Relaxed structures from a DFT study of an In dangling bond (backed by two As and one O) near the interface of Al2O3 on In-terminated InAs(001)

They can include metastable forms and reference structures, such as a clean host or a free molecule. Learned potentials proposed many of the starting structures, and made any amorphous part.

A periodic cell (Al124As80H3In96O208, charge +1), relaxed in HSE06:
511
Lattice="12.2171 12.2171 0 -12.2171 12.2171 0 -0.1269 -0.2775 28.9809" pbc="T T T"
In 3.265 5.462 0.007
In 3.34 17.682 0.017
O -2.088 22.191 0.022
In -9.536 12.386 0.308
In 2.698 12.361 0.318
In -6.124 15.084 0.44
In -0.233 21.283 0.412
In 6.294 8.745 0.465
In -5.911 8.813 0.517
In -0.293 9.039 0.533
In -3.299 6.16 0.552
In 9.254 11.807 0.647
In -2.985 11.879 0.573
In 6.16 15.223 0.646
In -3.317 18.476 0.855
As 1.457 16.394 1.443
As 1.396 4.204 1.456
As 4.452 7.317 1.629
As 4.481 19.548 1.652
As 1.474 10.559 1.79
As 1.466 22.793 1.772
As -1.461 13.535 1.891
As 10.743 13.546 1.893
As -7.828 13.69 1.853
As 4.413 13.676 1.857
As -4.773 10.636 1.984
As 7.421 10.564 1.981
As -4.698 16.662 1.997
As -1.607 7.412 2.081
As 7.554 16.807 2.139
As -1.444 19.675 2.101
In 0.062 5.805 3.242
In 3.018 8.953 3.22
In 0.146 17.956 3.249
In 3.017 21.176 3.2
In 2.87 3.021 3.329
In -3.023 15.127 3.35
In 2.902 15.201 3.345
In 5.939 6.019 3.418
In -3.162 9.049 3.417
In 0.049 12.044 3.448
In 5.916 12.131 3.424
In -6.306 12.153 3.428
In 9.162 15.138 3.361
In -3.139 21.272 3.425
In 0.034 24.282 3.435
In 5.924 18.271 3.505
As 1.507 7.429 4.789
As 1.524 19.645 4.789
As -1.504 4.407 4.879
As 4.449 4.449 4.905
As -7.759 10.494 4.853
As 4.465 10.481 4.861
As -1.582 10.557 4.906
As -10.718 13.638 4.928
As -4.644 13.636 4.853
As 1.497 13.631 4.937
As 7.57 13.612 4.858
As -1.495 16.626 4.867
As 4.425 16.666 4.939
As -4.678 19.724 4.902
As -1.563 22.77 4.913
As -4.692 7.555 4.954
In -3.106 5.955 6.345
In -3.098 18.165 6.346
In -0.05 8.949 6.351
In 6.039 9.037 6.434
In 2.999 12.047 6.413
In -9.221 12.056 6.407
In -3.136 12.084 6.41
In 9.078 12.077 6.413
In -6.182 15.14 6.399
In 6.034 15.133 6.395
In -0.04 21.154 6.354
In -0.067 2.889 6.458
In 2.976 5.997 6.455
In -6.193 9.07 6.463
In -0.068 15.097 6.462
In 2.968 18.213 6.482
As -1.597 7.457 7.908
As 1.444 10.519 7.89
As -7.685 13.583 7.926
As 4.531 13.579 7.928
As -4.637 16.667 7.9
As 7.576 16.666 7.897
As -1.594 19.668 7.909
As 1.447 22.738 7.887
As 1.452 4.433 7.959
As 4.548 7.493 7.961
As -4.66 10.589 7.974
As 7.558 10.563 7.961
As -1.629 13.603 7.957
As 10.592 13.6 7.952
As 1.437 16.648 7.971
As 4.541 19.72 7.974
In -3.126 8.995 9.438
In -9.192 9.077 9.437
In 3.03 9.073 9.426
In -0.086 12.041 9.424
In -3.124 21.205 9.44
In -0.087 24.256 9.422
In -0.126 5.91 9.478
In -6.17 12.115 9.527
In 6.048 12.101 9.514
In -9.228 15.106 9.45
In -3.152 15.149 9.473
In 2.986 15.102 9.451
In 9.065 15.148 9.464
In -0.133 18.122 9.492
In -6.152 18.156 9.487
In 6.064 18.156 9.485
As 1.501 7.47 10.835
As 1.497 19.685 10.841
As -1.597 22.745 10.949
As 1.421 1.371 10.961
As -4.628 7.47 11.004
As -1.6 10.533 10.95
As -7.73 10.608 11.028
As 4.488 10.603 11.022
As 1.419 13.588 10.966
As -4.658 13.671 11.046
As 7.558 13.664 11.034
As -7.68 16.584 10.986
As 4.533 16.586 10.985
As -4.624 19.682 11.007
As -1.641 4.388 11.066
As -1.645 16.602 11.079
In 0.029 8.993 12.346
In 2.961 5.943 12.389
In 2.96 18.159 12.394
In 0.026 21.205 12.352
In -6.188 9.012 12.488
In 6.03 9.011 12.484
In -3.103 12.091 12.477
In 9.113 12.089 12.469
In -0.113 2.807 12.567
In -3.114 5.981 12.608
In -9.25 12.179 12.557
In 2.967 12.175 12.556
In -0.112 15.022 12.577
In 6.015 15.127 12.642
In -3.115 18.197 12.62
In -6.2 15.131 12.651
As -1.388 7.5 13.893
As 4.382 7.514 13.894
As -4.723 10.655 13.934
As 7.496 10.653 13.929
As -1.385 19.711 13.903
As 4.383 19.729 13.901
As 1.439 4.432 13.966
As 1.421 10.556 13.962
As 1.441 16.647 13.975
As 1.422 22.772 13.959
As -1.558 13.435 14.192
As 10.659 13.434 14.181
As -7.758 13.612 14.217
As 4.458 13.611 14.215
As -4.754 16.748 14.205
As 7.462 16.748 14.194
In 9.208 9.147 15.159
In -3.003 9.154 15.159
In -3.449 14.794 15.384
In 8.767 14.794 15.372
In 3.173 3.291 15.535
In 0.004 5.949 15.526
In -9.272 9.144 15.526
In 2.945 9.144 15.525
In 3.173 15.503 15.545
In 0.006 18.159 15.54
In 5.71 6.017 15.615
H -3.962 7.709 15.65
In 5.715 18.23 15.622
H -3.964 19.916 15.644
In -0.192 11.654 15.715
In -6.326 11.882 15.715
In 5.89 11.879 15.707
In -0.199 23.867 15.704
O -5.018 13.541 16.017
O 7.199 13.539 16.006
O -7.475 10.087 16.122
O 4.745 10.084 16.115
O -1.226 9.909 16.269
O -1.227 22.121 16.261
O 4 5.022 16.497
O 4.004 17.234 16.505
O -1.324 5.142 16.756
O -1.313 17.355 16.78
O -5.83 7.547 16.908
O 6.39 7.54 16.906
O 1.386 6.719 16.982
O 1.392 18.927 16.993
O 3.771 7.708 17.123
O 3.772 19.922 17.135
Al -7.051 8.76 17.213
Al 5.171 8.757 17.206
O -11.054 12.285 17.217
O 1.163 12.292 17.232
O 2.385 2.607 17.345
O -3.913 9.809 17.269
O 8.308 9.799 17.267
O 2.383 14.83 17.359
O -3.293 14.872 17.429
O 8.926 14.873 17.416
O 1.741 9.63 17.477
O 1.741 21.843 17.476
Al 3.026 6.108 17.575
O -2.479 7.728 17.608
Al -4.266 8.071 17.582
Al 7.951 8.061 17.589
Al 3.032 18.32 17.585
O -2.479 19.939 17.609
O -0.76 1.796 17.8
O -4.058 5.33 17.83
Al -2.419 5.953 17.756
Al -4.955 13.567 17.785
Al 7.258 13.565 17.773
O -0.757 14.022 17.814
Al -2.41 18.169 17.775
Al -1.489 21.409 17.848
Al 0.921 1.678 17.931
Al -1.487 9.195 17.856
O -6.207 12.282 17.936
O 6.01 12.28 17.927
O -4.046 17.546 17.852
Al 0.922 13.901 17.956
Al 1.329 8.075 18.128
Al 1.334 20.289 18.132
Al -10.372 11.145 18.378
Al 1.848 11.146 18.386
O 8.658 12.669 18.442
Al 8.663 10.946 18.531
Al -3.552 10.951 18.535
O -3.556 12.674 18.456
Al -4.008 3.77 18.566
O -6.535 9.618 18.617
O 5.696 9.616 18.605
Al -4.002 15.985 18.584
Al -2.234 13.97 18.722
Al 9.978 13.967 18.709
O 6.718 14.999 18.732
O -1.793 10.66 18.811
O 10.423 10.657 18.803
O -5.488 14.993 18.759
O 2.61 4.875 18.947
O -0.22 8.459 18.913
O -8.804 11.479 18.913
O 3.42 11.475 18.912
O -0.223 20.667 18.907
Al 2.93 3.136 18.966
Al -7.129 11.236 18.99
Al 5.094 11.229 18.982
Al 2.933 15.359 18.976
O 2.619 17.099 18.969
O 2.43 7.35 19.3
O -4.671 7.718 19.307
O 7.55 7.71 19.312
O 2.429 19.582 19.318
O -6.676 17.339 19.449
O 5.527 17.343 19.439
O -2.188 5.896 19.498
O -2.172 18.127 19.519
O 1.588 2.129 19.595
O 1.594 14.362 19.619
O -3.022 3.033 19.857
Al -5.839 6.51 19.897
Al 6.387 6.505 19.917
O -11.444 11.538 19.87
O 0.776 11.541 19.878
O -2.993 15.269 19.867
O -4.195 10.23 19.96
O 8.026 10.222 19.957
Al 5.797 15.755 20.049
Al 11.18 11.515 20.148
O -7.992 14.867 20.091
O 4.231 14.857 20.087
Al -6.417 15.755 20.067
Al -5.656 9.164 20.196
Al 6.562 9.155 20.191
Al -1.033 11.517 20.158
O 0.232 6.189 20.344
O -1.605 13.158 20.317
O 10.606 13.157 20.305
Al 1.941 5.702 20.413
O -6.948 7.823 20.378
O 5.267 7.818 20.358
Al 1.955 17.92 20.444
O 0.245 18.395 20.353
O -0.688 3.4 20.483
Al 3.56 7.908 20.543
O -0.656 15.613 20.518
Al -1.082 5.05 20.552
Al -0.584 7.83 20.568
Al -1.07 17.257 20.558
Al -0.591 20.029 20.553
Al 3.561 20.142 20.55
Al -3.144 6.62 20.848
O -6.685 10.807 20.765
O 5.536 10.786 20.756
Al -3.134 18.826 20.881
Al 0.815 2.8 21.029
O -2.33 8.17 20.961
O -2.327 20.379 20.976
Al 0.854 15.034 21.077
O -4.747 6.076 21.236
O -9.238 9.432 21.246
O 2.971 9.414 21.229
O -4.743 18.3 21.272
Al -2.137 2.395 21.36
Al -3.3 9.746 21.429
Al 8.917 9.735 21.429
Al -10.692 12.176 21.399
Al 1.53 12.164 21.413
Al -2.111 14.617 21.376
O 3.097 6.505 21.495
O -1.624 10.546 21.528
O 10.591 10.546 21.519
O 3.103 18.746 21.516
O 1.694 4.234 21.563
O -8.936 12.329 21.614
O 3.286 12.304 21.613
Al -7.995 13.883 21.646
Al 4.229 13.857 21.636
O -5.53 15.811 21.602
O 6.689 15.795 21.58
O 1.737 16.466 21.616
O -6.297 13.326 21.675
O 5.924 13.297 21.655
O -2.105 5.534 21.885
O -4.869 8.822 21.936
O 7.35 8.806 21.934
Al -8.143 10.685 21.926
Al 4.075 10.654 21.909
O -2.082 17.737 21.903
O 0.29 8.289 21.968
O 0.283 20.501 21.954
O 0.812 1.409 22.101
O 0.841 13.624 22.123
Al 6.586 11.728 22.236
Al -5.625 11.758 22.233
O -3.954 11.18 22.35
O -3.447 13.905 22.348
O 8.759 13.889 22.348
O 8.263 11.161 22.352
O 0.832 23.164 22.443
Al 1.659 9.334 22.512
O 0.841 10.935 22.453
Al 1.634 21.568 22.479
Al -5.14 14.41 22.634
Al 7.066 14.383 22.605
Al -5.133 5.143 22.696
Al -5.131 17.366 22.738
O -1.254 2.982 22.927
O -8.396 14.937 22.938
O 3.847 14.909 22.933
O 5.282 5.183 23.017
Al 4.025 6.412 22.966
O -1.225 15.191 22.955
O 5.289 17.382 23.005
Al 4.051 18.633 22.974
Al -0.795 10.764 23.092
Al -0.808 22.998 23.084
O -7.391 7.929 23.219
O 4.833 7.91 23.168
O 5.343 10.931 23.159
O -6.859 10.961 23.169
Al 1.474 4.581 23.338
O 0.11 5.621 23.426
Al 6.542 8.145 23.381
Al -5.676 8.173 23.382
Al -3.236 12.43 23.435
Al 8.967 12.414 23.443
Al 1.557 16.83 23.415
O 0.164 17.844 23.444
O -3.767 4.349 23.518
O -1.363 12.433 23.506
O 10.838 12.44 23.503
O -3.766 16.546 23.536
Al -0.168 1.71 23.641
Al -1.796 4.966 23.594
O 2.999 10.38 23.59
O -9.208 10.456 23.601
Al -1.731 17.185 23.605
Al -0.14 13.911 23.656
Al 0.007 7.439 23.814
O 1.798 8.207 23.828
O -5.052 12.826 23.8
O 7.146 12.787 23.788
Al 0.022 19.668 23.785
O 1.75 20.509 23.84
O -4.985 6.631 23.936
Al 4.801 15.938 23.916
Al -7.44 15.966 23.922
O 2.827 5.554 24.024
O -4.96 18.844 23.999
O 2.904 17.844 24.099
O -0.721 9.372 24.169
O -5.897 15.084 24.215
O 6.361 15.06 24.191
O -0.744 21.619 24.175
O 1.056 3.145 24.263
O -1.766 6.735 24.306
O 1.094 15.374 24.309
O -1.727 18.961 24.301
Al 4.245 11.287 24.436
Al -7.948 11.369 24.438
O -3.278 11.364 24.948
O -5.63 9.095 24.983
O 6.58 9.076 24.956
Al -9.584 9.252 25.044
O 8.926 11.342 24.955
Al -3.917 3.621 25.113
Al 2.662 9.146 25.069
O 4.462 12.87 25.063
O -7.694 12.951 25.065
Al -3.856 15.869 25.146
O 0.591 0.927 25.244
O 0.64 13.098 25.234
O -2.181 4.146 25.338
Al -5.721 13.528 25.345
Al 6.491 13.475 25.336
O -2.119 16.389 25.336
Al -4.716 10.496 25.546
Al 7.493 10.454 25.528
O 4.489 4.549 25.558
O 4.492 16.641 25.553
Al 3.336 5.936 25.71
Al -4.998 6.382 25.708
O 0.405 7.548 25.691
O 0.348 19.748 25.687
O 3.592 7.717 25.768
O 4.212 10.122 25.766
O -7.996 10.222 25.771
Al 3.649 18.265 25.775
Al -4.834 18.63 25.79
O 3.474 20.092 25.807
Al 1.293 2.479 25.869
Al -0.249 9.257 25.895
O 8.163 14.228 25.913
O -4.036 14.259 25.919
Al 1.313 14.647 25.889
Al -0.234 21.521 25.885
Al -1.899 6.881 26.023
O 1.437 10.137 26.004
Al -1.659 19.121 26.033
O 1.413 22.419 26
Al -7.079 8.5 26.095
Al 5.223 8.417 26.154
O 6.452 11.714 26.216
O -5.754 11.764 26.232
O 7.217 16.843 26.156
O -4.933 16.854 26.201
O -6.637 6.78 26.276
O -0.825 10.903 26.427
Al -11.564 11.816 26.42
Al 0.691 11.761 26.418
O -0.847 23.154 26.447
O -3.606 7.132 26.468
Al -2.49 11.251 26.537
O 5.931 6.899 26.588
Al 9.685 11.171 26.55
Al -8.112 13.625 26.636
Al 4.081 13.571 26.634
O -3.366 19.214 26.577
O 5.636 14.396 26.719
O -9.465 14.591 26.719
O -6.569 14.492 26.771
O 2.738 14.549 26.793
Al 5.656 16.174 26.764
Al -6.551 16.311 26.769
Al -1.334 4.037 26.855
O -1.551 8.416 26.887
O 8.445 9.911 26.906
Al -1.292 16.268 26.862
O 0.184 3.167 27.023
O -0.878 5.734 27.044
O -3.775 10.055 26.966
O 0.11 15.239 27.025
O -1.454 20.672 26.951
O 2.246 5.66 27.068
Al -7.085 10.992 27.112
Al 5.106 10.96 27.089
O -0.735 17.923 27.093
O 2.431 17.929 27.072
Al 0.863 18.835 27.139
Al 0.697 6.614 27.165
Al 8.715 14.009 27.618
Al -3.461 14.09 27.621
O -6.694 9.38 27.679
O 5.511 9.391 27.709
O 4.039 12.149 27.746
O 9.444 12.405 27.721
O -2.585 12.551 27.677
Al -3.132 8.624 27.765
O -8.148 12.203 27.757
Al -3.084 20.753 27.762
O -2.145 2.883 27.928
O 0.965 12.544 28.012
O -11.262 12.599 28.001
O -2.3 15.38 27.997
H -3.128 5.051 28.078
O -7.216 16.49 28.398
O 5.048 16.46 28.397
O 0.897 7.582 28.549
O 1.006 19.823 28.519
In -0.261 2.085 28.817
O -4.63 13.734 28.846
In -0.231 14.254 28.846
O -4.222 7.765 28.918
O 7.549 13.871 28.867
O -4.194 19.898 28.933
O -2.195 9.764 28.97

A periodic cell (Al124As80H3In96O208, net moment 1 μB), relaxed in HSE06:
511
Lattice="12.2171 12.2171 0 -12.2171 12.2171 0 -0.1269 -0.2775 28.9809" pbc="T T T"
In 3.299 5.461 0.027
In 3.305 17.687 0.029
In -9.531 12.382 0.315
In 2.69 12.394 0.318
In -3.212 18.292 0.352
In 6.33 8.745 0.475
In -5.893 8.768 0.494
In -0.272 9.038 0.514
In -3.268 6.155 0.558
In -2.97 11.847 0.61
In 9.279 11.802 0.649
In -6.075 15.17 0.604
In 6.15 15.239 0.626
In -0.251 21.244 0.558
As 1.412 4.196 1.457
As 1.418 16.415 1.452
As 4.473 7.327 1.638
As 4.473 19.551 1.652
As 1.474 10.577 1.784
As 1.478 22.8 1.805
As 10.755 13.549 1.9
As -1.477 13.551 1.9
As -7.825 13.683 1.866
As 4.408 13.7 1.858
As -4.785 10.608 1.987
As 7.431 10.582 1.987
As -4.632 16.777 2.025
As -1.592 19.587 2.038
As -1.58 7.418 2.083
As 7.555 16.809 2.128
In 0.083 5.802 3.239
In 3.024 8.96 3.204
In 0.084 18.022 3.231
In 3.024 21.18 3.223
In 2.874 3.008 3.342
In -3.06 15.156 3.348
In 2.878 15.22 3.339
In 5.955 6.02 3.434
In -3.155 9.045 3.414
In -6.303 12.147 3.432
In 0.038 12.057 3.442
In 5.921 12.145 3.417
In 9.163 15.143 3.357
In -3.144 21.226 3.391
In 5.92 18.267 3.498
In 0.031 24.278 3.46
As 1.517 7.436 4.787
As 1.512 19.651 4.794
As -1.499 4.411 4.876
As 4.44 4.454 4.914
As 7.529 7.522 4.925
As -7.751 10.494 4.872
As 4.467 10.491 4.855
As -1.581 10.558 4.909
As -10.724 13.64 4.945
As -4.645 13.629 4.862
As 1.491 13.637 4.938
As 7.571 13.622 4.862
As -1.497 16.629 4.87
As 4.418 16.669 4.938
As -1.586 22.758 4.902
As -4.69 7.549 4.95
In -3.103 5.954 6.343
In -0.047 8.949 6.344
In -3.103 18.167 6.339
In -0.05 21.166 6.348
In 6.035 9.05 6.44
In -9.222 12.056 6.415
In -3.14 12.083 6.411
In 2.998 12.052 6.404
In 9.081 12.074 6.406
In -6.188 15.14 6.392
In 6.03 15.139 6.392
In -0.072 2.893 6.466
In 2.973 5.997 6.459
In -6.186 9.064 6.467
In -0.076 15.107 6.46
In 2.959 18.219 6.478
As -1.595 7.458 7.909
As 1.445 10.522 7.888
As -7.686 13.585 7.932
As 4.529 13.581 7.927
As -4.641 16.668 7.899
As 7.575 16.669 7.899
As -1.598 19.672 7.909
As 1.442 22.739 7.892
As 1.446 4.438 7.968
As 4.543 7.499 7.965
As -4.657 10.584 7.983
As 7.556 10.574 7.968
As -1.629 13.603 7.959
As 10.586 13.601 7.956
As 1.437 16.649 7.974
As 4.539 19.718 7.977
In -3.124 8.99 9.44
In -9.195 9.078 9.434
In 3.026 9.075 9.427
In -0.088 12.041 9.42
In 2.985 15.103 9.448
In -3.128 21.208 9.436
In -0.091 24.26 9.422
In -0.13 5.911 9.484
In -6.172 12.114 9.525
In 6.046 12.106 9.517
In -9.232 15.108 9.45
In -3.156 15.148 9.467
In 9.062 15.148 9.465
In -0.136 18.127 9.487
In -6.155 18.158 9.482
In 6.063 18.157 9.485
As 1.5 7.471 10.841
As 1.495 19.686 10.841
As 1.417 1.372 10.965
As -4.627 7.467 11.008
As -1.597 10.53 10.952
As -7.732 10.607 11.029
As 4.486 10.605 11.026
As 1.419 13.587 10.965
As -4.659 13.67 11.046
As 7.556 13.667 11.04
As -7.683 16.587 10.987
As 4.534 16.584 10.986
As -4.629 19.685 11.007
As -1.602 22.748 10.95
As -1.645 4.387 11.072
As -1.647 16.602 11.075
In 0.028 8.991 12.349
In 0.023 21.209 12.348
In 2.961 5.945 12.392
In 2.96 18.16 12.388
In -6.189 9.011 12.484
In 6.028 9.012 12.485
In -3.104 12.087 12.473
In 9.11 12.089 12.472
In -0.115 2.807 12.569
In -3.116 5.979 12.612
In -9.254 12.178 12.555
In 2.965 12.175 12.554
In -0.114 15.022 12.569
In -6.203 15.131 12.645
In 6.015 15.128 12.644
In -3.118 18.197 12.611
As -1.388 7.497 13.898
As 4.386 7.51 13.903
As -4.722 10.651 13.934
As 7.493 10.653 13.935
As -1.389 19.713 13.897
As 4.383 19.727 13.899
As 1.438 4.432 13.97
As 1.422 10.554 13.964
As 1.44 16.646 13.968
As 1.42 22.771 13.961
As -1.558 13.431 14.187
As 10.657 13.433 14.186
As -7.761 13.612 14.215
As 4.457 13.61 14.215
As -4.755 16.746 14.2
As 7.462 16.745 14.199
In -3.007 9.147 15.16
In 9.208 9.146 15.158
In -3.451 14.789 15.372
In 8.764 14.791 15.376
In 3.172 3.289 15.536
In 0.004 5.947 15.531
In -9.273 9.14 15.524
In 2.947 9.14 15.526
In 3.173 15.504 15.537
In 0.006 18.163 15.527
In 5.719 6.012 15.622
In 5.715 18.229 15.618
H -3.971 19.919 15.648
H -3.962 7.699 15.653
In -0.196 11.649 15.71
In -6.331 11.878 15.706
In 5.886 11.88 15.71
In -0.199 23.866 15.707
O -5.02 13.537 16.007
O 7.196 13.538 16.011
O -7.476 10.083 16.12
O 4.744 10.083 16.124
O -1.227 9.903 16.268
O -1.229 22.121 16.265
O 4.003 5.019 16.499
O 4.001 17.235 16.5
O -1.313 5.136 16.771
O -1.315 17.348 16.76
O -5.83 7.541 16.909
O 6.388 7.538 16.92
O 1.389 6.716 16.986
O 1.387 18.931 16.986
O 3.772 7.706 17.136
O 3.77 19.921 17.134
Al -7.05 8.756 17.212
Al 5.169 8.757 17.216
O -11.055 12.286 17.223
O 1.167 12.286 17.224
O 2.381 2.609 17.348
O -3.907 9.797 17.272
O 8.315 9.796 17.276
O 2.382 14.827 17.349
O -3.295 14.867 17.417
O 8.921 14.869 17.422
O 1.74 9.625 17.477
O 1.74 21.843 17.475
Al 3.028 6.104 17.576
O -2.477 7.719 17.612
Al -4.266 8.059 17.587
Al 7.953 8.059 17.59
Al 3.027 18.321 17.577
O -2.476 19.934 17.602
O -0.763 1.795 17.804
O -4.054 5.325 17.83
Al -2.415 5.946 17.764
Al -4.961 13.563 17.774
Al 7.257 13.565 17.778
O -0.762 14.007 17.799
O -4.056 17.539 17.82
Al -2.417 18.16 17.752
Al 0.918 1.679 17.935
Al -1.49 9.19 17.854
O -6.213 12.281 17.928
O 6.005 12.283 17.932
Al 0.919 13.896 17.937
Al -1.494 21.408 17.851
Al 1.33 8.073 18.132
Al 1.328 20.29 18.13
Al -10.372 11.143 18.381
Al 1.848 11.142 18.382
O -3.562 12.667 18.445
O 8.655 12.668 18.449
Al -3.553 10.945 18.534
Al 8.664 10.946 18.537
Al -4.01 3.768 18.573
O -6.523 9.617 18.608
O 5.705 9.619 18.609
Al -4.01 15.983 18.566
Al -2.24 13.964 18.709
Al 9.976 13.966 18.714
O -5.499 14.994 18.738
O 6.717 14.996 18.742
O -1.794 10.657 18.809
O 10.424 10.658 18.808
O -0.222 8.456 18.914
O -8.803 11.473 18.913
O 3.418 11.468 18.914
O -0.225 20.673 18.91
Al 2.926 3.138 18.968
O 2.611 4.878 18.951
Al -7.127 11.231 18.984
Al 5.094 11.23 18.988
Al 2.926 15.355 18.97
O 2.61 17.095 18.954
O 2.424 7.357 19.314
O -4.668 7.708 19.313
O 7.562 7.701 19.319
O 2.422 19.575 19.313
O -6.682 17.339 19.439
O 5.532 17.341 19.442
O -2.193 5.891 19.507
O -2.196 18.109 19.495
O 1.585 2.133 19.598
O 1.585 14.351 19.6
O -3.018 3.034 19.86
Al -5.839 6.507 19.912
Al 6.377 6.506 19.91
O -11.443 11.535 19.874
O 0.775 11.534 19.873
O -3.018 15.25 19.855
O -4.192 10.223 19.959
O 8.027 10.222 19.962
O -7.994 14.863 20.09
O 4.223 14.863 20.092
Al -6.421 15.753 20.054
Al 5.795 15.755 20.058
Al -5.657 9.159 20.195
Al 6.563 9.16 20.2
Al -1.034 11.513 20.154
Al 11.182 11.514 20.154
O 0.231 6.186 20.347
O -1.61 13.154 20.305
O 10.607 13.155 20.309
O 0.228 18.403 20.343
Al 1.942 5.704 20.419
O -6.954 7.822 20.361
O 5.265 7.822 20.352
Al 1.939 17.921 20.422
O -0.682 3.399 20.486
O -0.681 15.617 20.472
Al -1.087 17.263 20.545
Al 3.555 20.132 20.55
Al -1.082 5.047 20.557
Al -0.583 7.827 20.569
Al 3.558 7.914 20.551
Al -0.584 20.044 20.564
O -6.684 10.796 20.758
O 5.536 10.792 20.762
Al -3.153 18.84 20.842
Al -3.145 6.616 20.86
Al 0.82 2.8 21.039
O -2.327 8.166 20.968
Al 0.817 15.02 21.041
O -2.325 20.384 20.963
O -9.244 9.422 21.24
O 2.975 9.422 21.238
O -4.75 6.082 21.259
O -4.754 18.302 21.261
Al -2.131 2.394 21.366
Al -3.301 9.74 21.431
Al 8.918 9.74 21.434
Al -10.688 12.165 21.405
Al 1.532 12.163 21.404
Al -2.129 14.611 21.358
O 3.097 6.508 21.501
O -1.622 10.542 21.526
O 10.595 10.543 21.526
O 3.093 18.729 21.504
O 1.706 4.233 21.57
O -8.933 12.315 21.616
O 3.286 12.313 21.615
Al -7.995 13.872 21.646
Al 4.221 13.871 21.647
O -5.529 15.805 21.585
O 6.69 15.805 21.586
O 1.7 16.453 21.576
O -6.299 13.312 21.66
O 5.918 13.311 21.664
O -2.099 5.532 21.893
O -4.871 8.815 21.937
O 7.351 8.81 21.939
Al -8.141 10.667 21.917
Al 4.078 10.664 21.92
O -2.105 17.75 21.879
O 0.297 8.286 21.967
O 0.297 20.501 21.964
O 0.822 1.403 22.101
O 0.828 13.62 22.1
Al -5.628 11.746 22.237
Al 6.589 11.747 22.245
O -3.953 11.173 22.348
O -3.455 13.899 22.345
O 8.761 13.895 22.35
O 8.264 11.171 22.354
Al 1.657 9.343 22.512
O 0.841 10.939 22.451
Al 1.654 21.561 22.512
O 0.84 23.157 22.453
Al -5.149 14.398 22.611
Al 7.069 14.399 22.614
Al -5.135 5.153 22.727
Al -5.135 17.369 22.724
O -1.239 2.973 22.927
O -8.381 14.929 22.94
O 3.827 14.929 22.938
O -1.232 15.184 22.912
O 5.281 5.176 23.005
Al 4.032 6.413 22.968
O 5.277 17.391 23.003
Al 4.031 18.629 22.968
Al -0.796 10.77 23.092
Al -0.799 22.992 23.091
O -7.393 7.919 23.175
O 4.831 7.918 23.157
O -6.864 10.939 23.161
O 5.35 10.943 23.166
Al 1.497 4.582 23.351
O 0.13 5.621 23.422
Al -5.682 8.164 23.388
Al 6.538 8.158 23.389
Al -3.243 12.425 23.438
Al 8.972 12.421 23.449
Al 1.492 16.801 23.359
O 0.122 17.839 23.421
O -3.759 4.348 23.528
O -1.37 12.435 23.498
O 10.845 12.436 23.503
O -3.761 16.567 23.523
Al -0.154 1.701 23.643
Al -1.774 4.976 23.602
O -9.208 10.406 23.598
O 3.008 10.402 23.596
Al -0.152 13.912 23.637
Al -1.781 17.199 23.587
Al 0.02 7.442 23.803
O 1.793 8.232 23.838
O -5.066 12.81 23.786
O 7.15 12.806 23.793
Al 0.011 19.663 23.79
O 1.777 20.459 23.847
Al -7.425 15.96 23.922
Al 4.788 15.957 23.92
O 2.843 5.568 24.041
O -4.986 6.631 23.974
O 2.837 17.795 24.044
O -4.984 18.844 23.991
O -0.716 9.383 24.172
O -5.87 15.083 24.191
O 6.339 15.077 24.187
O -0.72 21.601 24.166
O 1.069 3.141 24.264
O -1.739 6.744 24.301
O 1.058 15.36 24.277
O -1.754 18.966 24.285
Al -7.951 11.313 24.442
Al 4.257 11.313 24.445
O -5.633 9.098 24.969
O 6.576 9.093 24.965
O -3.282 11.366 24.952
O 8.93 11.351 24.958
Al -3.882 3.639 25.131
Al 2.671 9.176 25.066
O -7.725 12.902 25.052
O 4.477 12.902 25.058
Al -3.886 15.852 25.122
Al 2.667 21.404 25.065
O 0.619 0.908 25.235
O 0.634 13.104 25.221
O -2.146 4.155 25.339
Al -5.724 13.507 25.333
Al 6.488 13.511 25.336
O -2.143 16.369 25.315
Al -4.715 10.482 25.542
Al 7.49 10.477 25.541
O 4.509 4.535 25.555
O 4.496 16.743 25.551
Al 3.399 5.956 25.723
O 0.387 7.538 25.69
Al 3.408 18.18 25.727
O 0.354 19.735 25.686
Al -4.899 6.415 25.764
O 3.584 7.752 25.764
O -8.002 10.159 25.778
O 4.211 10.156 25.777
Al -4.886 18.614 25.779
O 3.562 19.981 25.775
Al 1.308 2.464 25.867
Al -0.228 9.281 25.895
O -4.04 14.239 25.901
O 8.173 14.24 25.905
Al 1.298 14.658 25.869
Al -0.234 21.502 25.889
Al -1.771 6.908 26.028
O 1.44 10.154 26.007
Al -1.741 19.121 26.014
O 1.432 22.376 26.002
O -4.963 4.638 26.164
Al -7.014 8.448 26.162
Al 5.215 8.445 26.168
O -5.765 11.743 26.219
O 6.448 11.742 26.222
O -4.954 16.838 26.188
O -0.825 10.929 26.417
Al -11.538 11.79 26.412
Al 0.689 11.783 26.416
O -0.833 23.151 26.416
O -6.386 6.874 26.525
O -3.473 7.125 26.489
Al -2.499 11.229 26.546
O 5.869 6.887 26.559
Al 9.702 11.178 26.555
Al -8.117 13.602 26.622
Al 4.091 13.612 26.625
O -3.433 19.223 26.553
O -6.578 14.46 26.706
O 5.629 14.468 26.699
O -9.452 14.591 26.715
O 2.748 14.596 26.731
Al -6.555 16.254 26.779
Al -1.314 16.253 26.839
Al 5.664 16.262 26.768
Al -1.306 4.041 26.864
O -1.482 8.445 26.927
O 8.437 9.949 26.923
O -3.765 10.009 26.942
O -1.501 20.67 26.891
O 0.195 3.144 27.021
O 0.126 15.28 27.009
O -0.809 5.724 27.058
O 2.303 5.675 27.077
Al -7.1 10.984 27.107
Al 5.108 10.986 27.106
O -0.816 17.927 27.077
O 2.299 17.888 27.075
Al 0.758 6.618 27.172
Al 0.759 18.833 27.172
Al 8.722 14.017 27.614
Al -3.497 14.059 27.616
O -6.701 9.405 27.716
O 5.508 9.409 27.718
O -8.17 12.187 27.743
O 4.042 12.192 27.743
O 9.466 12.421 27.721
O -2.654 12.505 27.698
Al -3.099 8.597 27.759
Al -3.083 20.795 27.774
O -2.134 2.887 27.924
O -11.251 12.58 27.994
O 0.966 12.581 27.998
O -2.257 15.283 27.968
H -3.07 5.043 28.093
O -7.207 16.457 28.406
O 5.017 16.484 28.398
O 0.947 7.597 28.549
O 0.948 19.835 28.529
In -0.255 2.065 28.812
O -4.682 13.789 28.833
O 7.537 13.89 28.842
In -0.273 14.284 28.833
O -4.184 7.757 28.928
O -4.172 19.956 28.931
O -2.183 9.76 28.973
O -2.159 21.953 28.967
